Crystal & Symmetry & System & Method & Result \\
\hline
GeInGaTe$_{4}$ & - & nanosheet, on the lattice of GeBiGaTe4 & r2SCAN & density of states within about 0.2 eV of the Fermi level 0.268 states/eV per atom \\
tetragonal ordered Nb$_{2}$W$_{2.5}$Mo$_{0.5}$ & P4/mmm, #123 & - & r2SCAN & density of states within about 0.2 eV of the Fermi level 0.494 states/eV per atom \\
HfZrMn4 & F-43m & spins tetrahedral & PBEsol & density of states within about 0.2 eV of the Fermi level 1.726 states/eV per atom; largest spin moment on one atom 0.093 μB; energy relative to the parallel start 23.27 meV per Mn atom \\
orthorhombic Ir$_{3}$Fe$_{3}$Cu$_{2}$ & Cmmm, #65 & -3.6% biaxial strain in the (001) plane, other dimensions held & PBEsol & density of states within about 0.2 eV of the Fermi level 0.922 states/eV per atom; spin polarisation near the Fermi level -4.28 %; largest spin moment on one atom 2.345 μB; energy relative to the unstrained cell 60.72 meV/atom; mean in-plane stress, positive in tension -23.99 GPa \\
tetragonal MnPd$_{2}$PtNi$_{4}$ & P4/mmm, #123 & - & HSE06 & density of states within about 0.2 eV of the Fermi level 0.276 states/eV per atom; spin polarisation near the Fermi level -5.23 %; largest spin moment on one atom 4.140 μB \\
Cs2CrBr6 & Fm-3m & +3% uniaxial strain along [110] & MS-B86bl & density of states within about 0.2 eV of the Fermi level 1.588 states/eV per atom; spin polarisation near the Fermi level 53.68 %; largest spin moment on one atom 2.808 μB \\
rhombohedral Sr$_{2}$FePtO$_{6}$ & R$\bar{3}$, #148 & on the lattice of Ca2FePtO6 & r2SCAN & density of states within about 0.2 eV of the Fermi level 0.486 states/eV per atom; spin polarisation near the Fermi level -5.52 %; largest spin moment on one atom 3.606 μB \\
rhombohedral RuPd$_{2}$Si$_{4}$ & R$\bar{3}$m, #166 & - & r2SCAN & density of states within about 0.2 eV of the Fermi level 0.360 states/eV per atom \\
tetragonal ZrPt$_{6}$Ag & P4/mmm, #123 & - & PBEsol & density of states within about 0.2 eV of the Fermi level 0.843 states/eV per atom; shear modulus (Hill average) 86.97 GPa; Young's modulus (Hill average) 233.1 GPa; elastic constant C11 325.6 GPa; elastic constant C12 202.1 GPa; elastic constant C13 200.5 GPa \\
Sc6Ga2N & Fm-3m & - & vdW-DF-cx & density of states within about 0.2 eV of the Fermi level 0.858 states/eV per atom \\
monoclinic HfAu$_{4}$Hg & C2/m, #12 & - & HSE06 & density of states within about 0.2 eV of the Fermi level 0.281 states/eV per atom \\
Ca2MgAg4Ga3 & P-4m2 & - & LDA & density of states within about 0.2 eV of the Fermi level 0.488 states/eV per atom \\
fcc chromium & - & - & r²SCAN+rVV10 & density of states within about 0.2 eV of the Fermi level 1.690 states/eV per atom; mean Fermi velocity 3.309 10⁵ m/s; energy relative to the bcc structure 464.6 meV/atom \\
CuAlGaTe4 & P222 & - & LAK & density of states within about 0.2 eV of the Fermi level 0.490 states/eV per atom \\
tetragonal TiPd & P4/mmm, #123 & - & r2SCAN & density of states within about 0.2 eV of the Fermi level 1.244 states/eV per atom; mean Fermi velocity 3.678 10⁵ m/s \\
trigonal CoNi$_{2}$Al$_{3}$ & P$\bar{3}$m1, #164 & - & r2SCAN & density of states within about 0.2 eV of the Fermi level 0.644 states/eV per atom; shear modulus (Hill average) 68.27 GPa; Young's modulus (Hill average) 182.1 GPa; elastic constant C11 333.9 GPa; elastic constant C12 127.6 GPa; elastic constant C13 87.02 GPa \\
rhombohedral Hf$_{2}$GaN & R3m, #160 & on the lattice of Hf2AlN & TM & density of states within about 0.2 eV of the Fermi level 0.355 states/eV per atom; mean Fermi velocity 4.929 10⁵ m/s \\
UPd5Al2 & I4/mmm & - & PBEsol+SOC & density of states within about 0.2 eV of the Fermi level 1.058 states/eV per atom; largest spin moment on one atom 1.615 μB; largest orbital moment on one atom, in size 2.897 μB \\
Ni3AuCu2Sn2 & Amm2 & - & PBEsol & density of states within about 0.2 eV of the Fermi level 0.554 states/eV per atom \\
tetragonal Ag$_{2}$InSbSe$_{4}$ & I$\bar{4}$m2, #119 & +1% biaxial strain in the (001) plane, other dimensions held & r2SCAN & density of states within about 0.2 eV of the Fermi level 0.236 states/eV per atom; energy relative to the unstrained cell 2.342 meV/atom; mean in-plane stress, positive in tension 1.616 GPa \\
Ti5Cu4Al & P4/mmm & on the lattice of Ti5Ru4Al & BLYP & density of states within about 0.2 eV of the Fermi level 0.938 states/eV per atom; spin polarisation near the Fermi level -14.03 %; largest spin moment on one atom 0.632 μB \\
ZrTaSnTe6 & Cm & - & r²SCAN+rVV10 & density of states within about 0.2 eV of the Fermi level 0.262 states/eV per atom; shear modulus (Hill average) 18.95 GPa; Young's modulus (Hill average) 46.61 GPa; Poisson's ratio (Hill average) 0.230 \\
orthorhombic Ni$_{3}$B$_{2}$ & Immm, #71 & +2% uniaxial strain along [001] & WC & density of states within about 0.2 eV of the Fermi level 0.368 states/eV per atom \\
Ru3Cu2Al5 & P2/m & - & LAK & density of states within about 0.2 eV of the Fermi level 0.225 states/eV per atom \\
Ti4CuNi & P4/mmm & at 8 GPa & r2SCAN & density of states within about 0.2 eV of the Fermi level 0.579 states/eV per atom \\
orthorhombic HfV$_{5}$ & Cmmm, #65 & - & rev-vdW-DF2 & density of states within about 0.2 eV of the Fermi level 1.720 states/eV per atom \\
monoclinic Co$_{2}$Ni$_{2}$IrAl$_{5}$ & P2/m, #10 & - & r2SCAN & density of states within about 0.2 eV of the Fermi level 0.276 states/eV per atom; spin polarisation near the Fermi level 15.20 %; largest spin moment on one atom 0.946 μB \\
monoclinic Ca$_{2}$RuAsO$_{6}$ & C2/m, #12 & - & PBEsol & density of states within about 0.2 eV of the Fermi level 0.370 states/eV per atom; spin polarisation near the Fermi level -75.55 %; largest spin moment on one atom 0.688 μB \\
K2MoBr5I & I4mm & - & r2SCAN & density of states within about 0.2 eV of the Fermi level 0.283 states/eV per atom; spin polarisation near the Fermi level 100 %; largest spin moment on one atom 1.746 μB \\
LiScTaCoCu2Al3 & Pm & - & PBEsol & density of states within about 0.2 eV of the Fermi level 0.710 states/eV per atom \\
orthorhombic Fe$_{3}$C$_{2}$ & Cmcm, #63 & - & rev-vdW-DF2 & density of states within about 0.2 eV of the Fermi level 0.664 states/eV per atom; spin polarisation near the Fermi level -53.11 %; largest spin moment on one atom 1.632 μB \\
hexagonal ZrMnGe & P$\bar{6}$2m, #189 & on the lattice of TaMnGe & PBEsol & density of states within about 0.2 eV of the Fermi level 0.896 states/eV per atom; spin polarisation near the Fermi level -58.29 %; largest spin moment on one atom 1.068 μB \\